DFT results

C15 HfNi2 by DFT (r2SCAN) -> formation energy -0.5 eV/atom
tetragonal CoNiAl2 in P4/mmm by DFT-PBE (remark: doubtful: it includes the strain energy of another functional's geometry) -> formation energy -0.6 eV/atom
Cd3SeTe2 in P31m by BLYP -> formation energy -0.6 eV/atom
W2MoSi4Ge2 in C2 by r2SCAN+D3(BJ)-ATM -> formation energy -0.2 eV/atom
CoFe in Cmmm by DFT-PBE -> formation energy 0.0 eV/atom
trigonal Y2Sc3AlN6 in P3m1 by DFT (LDA) -> formation energy -2.0 eV/atom
zircon-type LuAsO4 by DFT-PBE -> formation energy -2.2 eV/atom
ScInN2 in C2/m by MACE-MPA-0 (machine-learned potential) -> formation energy -0.8 eV/atom
monoclinic LaScNb2O8 in C2 by PBE+rVV10L (remark: doubtful: it includes the strain energy of another functional's geometry) -> formation energy -3.1 eV/atom
trigonal ordered PtTe1.25S0.75 in P3m1 by rVV10 -> formation energy -0.4 eV/atom
tetragonal MnNiAl2 in P4/mmm by DFT-PBEsol (remark: doubtful: it includes the strain energy of another functional's geometry) -> formation energy -0.5 eV/atom
Ga3Al3AsSb5 in Cm by PBE+D3 (remark: doubtful: it includes the strain energy of another functional's geometry) -> formation energy -0.2 eV/atom
monoclinic Mg5Zn2O7 in C2/m by MACE-MPA-0 (machine-learned potential) -> formation energy -2.4 eV/atom
cubic LaB6 in Pm-3m by DFT-PBEsol -> formation energy -0.6 eV/atom; vs measured: formation enthalpy = -400 kJ/mol (cubic hexaboride)
Na3Li2ReO6 in C2 by DFT-PBE (remark: doubtful: it includes the strain energy of another functional's geometry) -> formation energy -1.8 eV/atom
cubic CsKPdF6 in F-43m by DFT-PBEsol -> formation energy -2.1 eV/atom